Calculated properties

[r²SCAN+rVV10] bare tungsten(110), tetrakis(dimethylamido)hafnium adsorbed on a full inhibitor layer of methanesulfonic acid (bound by MeSO3H → CH3SO3* + ½ H2; 6.1 per nm²), supercell area of 1.48 nm²: nearest-neighbor distance from the molecule's H to inhibitor O = 2.38 Å, height of the precursor's Hf relative to the undisturbed layer's topmost non-H atom = 3.8 Å, Bader net charge of the adsorbate = 0.03 e
[r²SCAN+rVV10] a-Si3N4 slab terminated by NH2 (4.3 nm⁻²) and NH (4.3 nm⁻²), tricarbonyl(trimethylenemethane)ruthenium adsorbed on a full inhibitor layer of butanoic acid (bound by nPrCOOH + NH2* → C4H7O2* + NH3; 4.3 per nm²), less one molecule per cell,, supercell area of 1.16 nm² (remark: one patch of a glass that a learned potential made; the slab has a lower form): nearest-neighbor distance from the molecule's H to inhibitor O = 2.49 Å, height of the precursor's Ru relative to the undisturbed layer's topmost non-H atom = 1.0 Å, Bader net charge of the adsorbate = 0.00 e
[r²SCAN+rVV10] bare platinum(111), tricarbonyl(trimethylenemethane)ruthenium adsorbed on a full inhibitor layer of acetylacetone (enol) (bound by Hacac → C5H7O2* + ½ H2; 2.4 per nm²), supercell area of 1.67 nm²: nearest-neighbor distance from the molecule's H to inhibitor O = 2.39 Å, height of the precursor's Ru relative to the undisturbed layer's topmost non-H atom = 2.7 Å, Bader net charge of the adsorbate = -0.01 e
[r²SCAN+rVV10] wurtzite CoO(0001) with 5.7 bridging OH per nm² (a model of cobalt's native oxide), tetrakis(dimethylamido)hafnium adsorbed on a full inhibitor layer of acetic acid (bound by AcOH + OH* → C2H3O2* + H2O; 5.7 per nm²), less one molecule per cell,, 1.40 nm² cell: nearest-neighbor distance from the molecule's H to inhibitor O = 2.53 Å, height of the precursor's Hf relative to the undisturbed layer's topmost non-H atom = 2.6 Å, Bader net charge of the adsorbate = 0.01 e